Simulation summary

Task: estimate the r²SCAN+rVV10 result for trigonal Hg2Be4S3Se3 (space group P3m1).
Answer: calculated energy gap 1.31 eV

Q: What does PBEsol give for rhombohedral Sc4In2YN7 (space group R3m)?
A: The directional harmonic mean hole mass ⟨1/mh*⟩⁻¹ is 0.401 mₑ, the GH is 120.6 GPa, the Young's modulus (Voigt–Reuss–Hill average) is 300.1 GPa, the elastic stiffness c11 is 383.1 GPa and the elastic stiffness c12 is 111.3 GPa.

Task: estimate the WC result for monoclinic Mg2C3 (space group C2/m).
Answer: mean atomic volume 11.0 Å3/atom

Task: estimate the EV93 result for tetragonal Cs2MgI2Cl2 (space group I4/mmm).
Answer: mean electronic dielectric constant ε∞ 2.963, static refractive index n(0) averaged over directions 1.721 and ne − no 0.013